Simulation summary

| Crystal | Symmetry | Method | Result |
|---|---|---|---|
| Co4Cs7Se8 | #15 | r2SCAN+rVV10 shifted to the HSE06 gap | refractive index at long wavelengths 2.27; electronic permittivity 5.15; refractive index at 589 nm 1.76; birefringence at long wavelengths 0.013; birefringence at 589 nm 0.311; onset of direct absorption at 1 per μm 1.48 eV |
| CeN2Sm | #166 | r2SCAN | volume 16.2 Å³ per atom |
| CNi2RuZn | #123 | r2SCAN | colour CIELAB (L*) 80; colour CIELAB (a*) -2; colour CIELAB (b*) 15; colour CIELAB (C*) 15 |
| Ba9Ca3Mo4N16 | #4 | r2SCAN | mean Bader basin volume (Ba) 26.3 Å³; mean Bader basin volume (Ca) 13.5 Å³; mean Bader basin volume (Mo) 11.8 Å³; mean Bader basin volume (N) 19.3 Å³ |